a free-standing (111) film of 5 cation layers cut from monoclinic (P21/c) Hf0.5Zr0.5O2, Hf and Zr in alternate planes, 2×1 cell, bare; r2SCAN+rVV10 (remark: this method missed its lab check); interlayer relaxation between cation layers 1 and 2 relative to the bulk (numbered from the surface, averaged over both faces): -0.2 %; interlayer relaxation between cation layers 2 and 3 relative to the bulk (numbered from the surface, averaged over both faces): 0.2 %